At the rVV10 level, C₁₀H₉NO₂ [P2₁, no. 4] (at 4 GPa) (remark: without LO-TO splitting) shows a highest optical phonon frequency at Γ of 3172 cm^-1.

At the GGA-PBEsol level, Ru₄Co₂MnNi [Amm2, no. 38] shows a v_L (polycrystal) of 6.669 km/s, a transverse elastic wave velocity in the polycrystal of 3.668 km/s and a Debye temperature Θ_D from the average sound velocity of 535.1 K.

According to PBEsol+DMFT, Ru₂B₃ [P6₃/mmc, no. 194] (at 15 GPa) has a highest long-lived on-site d-electron moment in the paramagnetic (PM) phase of 0.041 Bohr magnetons, a largest instantaneous d-electron local moment of 1.504 Bohr magnetons and a mass enhancement m*/m of 1.104.

According to BEEF-vdW, Mn₂FeCo₄Ni₅ [Pmm2, no. 25] has a magnetic moment of 1.32 μB/atom.

At the HSE06+D3(BJ) level, Hf2PtS6 [R-3] (at 2 GPa) shows a calculated lowest direct band-gap energy E_dir of 2.251 eV and a median energy of optical transitions of 4.630 eV.

At the GGA-PBEsol level, BaSrCaFeO₆ [F4̄3m, no. 216] shows an average DOS within approximately ±0.2 eV of the Fermi level of 0.384 states/eV per atom, a spin polarization around the Fermi energy of -90.29 %, a Hill shear modulus of 50.62 GPa, a Young's modulus E in the Hill approximation of 133.6 GPa, a C11 of 245.1 GPa and a C12 of 62.30 GPa.

At the GGA-PBEsol level, CsSnBiBr6 [P312] (remark: without LO-TO splitting) shows a highest optical phonon frequency at Γ of 157 cm^-1.

According to optB88-vdW, Y₂AlInN₄ [Cmmm, no. 65] (remark: doubtful: it includes the strain energy of another functional's geometry) has an E_f of -1.29 eV/atom.

At the GGA-PBEsol level, Ir3Pt2Al5 [P4/mmm] (+2% biaxial strain in the (001) plane) shows an average DOS within approximately ±0.2 eV of the Fermi level of 0.294 states/eV per atom and an average in-plane stress (tensile positive) of 2.157 GPa.

At the LAK level, Ti₄N₅ [I4/m, no. 87] (+5.4% shear strain between [110] and [001]) shows an average DOS within approximately ±0.2 eV of the Fermi level of 0.231 states/eV per atom.

At the SOGGA level, HfZr₂CoNi₂Al₃ [Amm2, no. 38] (-1% biaxial strain in the (001) plane) shows a cell volume per atom of 15.2 Å³ per atom.

At the DD-r2SCANH level, Ba₃ZnO₄ [Amm2, no. 38] shows a calculated energy gap of 3.73 eV.

At the rev-vdW-DF2 level, WMo₃Se₃Te₅ [P3m1, no. 156] shows an a of 3.448 Å, a unit-cell parameter c of 27.37 Å, a calculated density of 7.937 g/cm³ and a mean nearest-neighbour distance of 2.643 Å.

At the r²SCAN level, cubic TiS2 [Fd-3m] (+2% biaxial strain in the (110) plane) shows a calculated energy gap of 0.00 eV. When unstrained TiS2 (P-3m1) is measured, the band gap is 0.2 eV (approximate, degenerate semiconductor).

At the GGA-PBEsol level, RuFe₂ZnC [P4/mmm, no. 123] (+3.6% uniaxial strain along [001], other dimensions held) shows a magnetic moment of 0.78 μB/atom.

According to GGA-PBEsol, NbMnGa [I4mm, no. 107] has an E_f of -0.15 eV/atom.

At the r²SCAN level, HgIn₄P₄S [R3m, no. 160] shows an E_f of -0.36 eV/atom.

At the PET-MAD-S 1.6 (machine-learned potential) level, Lu4CSeS [Imma] shows an E_f of -1.31 eV/atom.

At the v2-sregTM level, EuCu₂Si₂ [I4/mmm, no. 139] (at 16 GPa) shows a magnetic moment of 1.32 μB/atom.

At the r²SCAN level, Y₄HfZr₃O₁₄ [R3̄m, no. 166] (+3% biaxial strain in the (0001) plane) shows a perpendicular strain ε_⊥ along the (0001) normal of -2.145 %.

At the r²SCAN level, Y₄SiO₈ [C2/m, no. 12] (at 3 GPa) shows an a of 13.61 Å, a length of lattice vector b of 3.308 Å, a unit-cell parameter c of 9.772 Å, a calculated density of 4.879 g/cm³, a mean nearest-neighbour distance of 2.017 Å and a distance from yttrium to the closest atom in its first coordination shell of 2.115 Å.

According to HSE, Pb₃MgTeSSe₂ [C2/m, no. 12] has a calculated energy gap of 1.05 eV.

At the r²SCAN level, Zr₃Ru₂Pt [P4/mmm, no. 123] (+1% biaxial strain in the (001) plane) (remark: doubtful) shows a strain-induced change in total energy of 2.589 meV atom⁻¹.

At the PET-MAD-S 1.6 (machine-learned potential) level, PbMoO₄ [I4₁/amd, no. 141] shows a C44 of 13.38 GPa, a Poisson's ratio (Voigt–Reuss–Hill average) of 0.388, a v_L (polycrystal) of 3.905 km/s, a transverse elastic wave velocity in the polycrystal of 1.673 km/s and a Debye temperature Θ_D from the average sound velocity of 218.4 K. When PbMoO4 (I41/a) is measured, the Poisson's ratio is 0.35, the longitudinal speed of sound is 3630 m/s and the transverse speed of sound is 1.876 km/s (298 K, Hill average from single-crystal elastic constants, ultrasonic pulse). When PbMoO4 (scheelite, I41/a) is measured, the Debye temperature is 190 K (from elastic constants).

At the SOGGA level, Pb7SnTe8 [Fm-3m] shows a Hill shear modulus of 28.43 GPa, a Young's modulus E in the Hill approximation of 70.94 GPa, a C11 of 134.8 GPa, a C12 of 2.88 GPa and a C44 of 14.87 GPa.

According to PET-MAD-S 1.6 (machine-learned potential), Ag₂MgGeS₄ [I4̄2m, no. 121] has an E_f of -0.54 eV/atom.

At the r²SCAN level, LiNbIrIn [F4̄3m, no. 216] shows a cell volume per atom of 15.9 Å³ per atom.

According to MACE-MPA-0 (machine-learned potential), NbCrP [P-62m] has a cell volume per atom of 13.3 Å³ per atom.

According to rev-vdW-DF2, Hf₃Br₂Cl₄ [P3m1, no. 156] (-2.25% biaxial strain in the (0001) plane, other dimensions held) (remark: doubtful: two programs disagree under rev-vdW-DF2) has a strain-induced change in total energy of 13.55 meV atom⁻¹.

According to PET-OMat-S (machine-learned potential), BaZnGa2Ge [F222] (F222 order) has a cell volume per atom of 23.1 Å³ per atom.

At the r2SCAN+rVV10 level, Hf₄C₂TeSe [P6̄m2, no. 187] shows an average DOS within approximately ±0.2 eV of the Fermi level of 0.180 states/eV per atom.

According to r2SCAN+D3(BJ), GeSe₂ [P2₁/c, no. 14] has a cell volume per atom of 28.2 Å³ per atom.